[PBEsol] Ag2 Na2 S1 Sb4 Se7 in No. 8: Ag–neighbour distance averaged over the 6 closest atoms = 2.849 Å, Na–neighbour distance averaged over the 6 closest atoms = 2.902 Å
[r²SCAN] RbAgIn2Br8 in P-1: Ag–neighbour distance averaged over the 6 closest atoms = 3.108 Å
[PBE] Ag2 Cu1 S2 Ta1 Te2 in No. 35: Ag–neighbour distance averaged over the 6 closest atoms = 2.832 Å